{"formula": "monoclinic Zn3Al2Zr3N8", "sg": "Cm", "case": "carbon incorporated on the nitrogen sublattice (C(N)) (site 5 of 6), sublattice concentration 1/16", "xc": "HSE06 hybrid DFT", "remark": "doubtful", "computed largest gap near EF [eV]": 1.184, "computed HOMO-LUMO gap [eV]": 0.000}
{"formula": "monoclinic Al4Zr2C5", "sg": "C2/m", "case": "sulfur incorporated on the carbon sublattice (S(C)) (next to 6 Zr), sublattice concentration 1/15", "xc": "GGA-PBEsol", "remark": "doubtful: it relaxed to a cell whose proportions differ from the given one's by over 8%", "mean density of states in a window of roughly ±0.4 eV centred on EF [states/eV per atom]": 0.163}
{"formula": "orthorhombic La5AuSn2", "sg": "Pbam", "case": "(100) face, film thickness 12.1 Å", "xc": "BEEF-vdW", "mean density of states in a window of roughly ±0.2 eV centred on EF [states/eV per atom]": 1.215}
{"formula": "monoclinic SrAuSbTe3", "sg": "P21/m", "case": "(010) face, film thickness 4.4 Å", "xc": "mTASK", "VBM depth below vacuum [eV]": 4.96}
{"formula": "trigonal RbLiPbCl6", "sg": "P312", "case": "(11-20) face, film thickness 13.2 Å", "xc": "DFT-LDA", "remark": "doubtful: it includes the strain energy of another functional's geometry", "surface energy σ [J/m2]": 0.44}
{"formula": "tetragonal Pt4Cu3Sn", "sg": "I4/mmm", "xc": "BEEF-vdW", "remark": "doubtful: it includes the strain energy of another functional's geometry", "E_form [eV/atom]": -0.25}
{"formula": "triclinic ordered GaTe0.25Se0.625S0.125", "sg": "P1", "case": "bismuth incorporated on the tellurium sublattice (Bi(Te)) (site 2 of 2), sublattice concentration 1/4", "xc": "PET-OMat-S (machine-learned potential)", "remark": "doubtful: it includes the strain energy of another functional's geometry", "substitutional energy [eV]": 1.32}
{"formula": "hexagonal VIrGa", "sg": "P-62m", "xc": "r2SCAN meta-GGA", "mean density of states in a window of roughly ±0.2 eV centred on EF [states/eV per atom]": 0.480}